DFT results

DFT-r2SCAN predicts that NiAs-type CoS (#194) has a ρ_calc of 5.78 g/cm^3, a ΔE vs. competing phases of 139 meV per atom, a cohesive energy per atom of 4.21 eV atom⁻¹ and a total DOS at the Fermi energy of 0.52 per eV per atom. Experimentally, CoS (P63/mmc) has a density of 5.45 g/cm³ (sulfur-rich CoS1+x, x = 0.04-0.13) and a cohesive energy of 805 kJ/mol (heats of formation).
DFT-PBE gives SrSm2Al2O7 (#139) a ρ_calc of 6.55 g/cm^3 and a ΔE vs. competing phases of 9 meV per atom.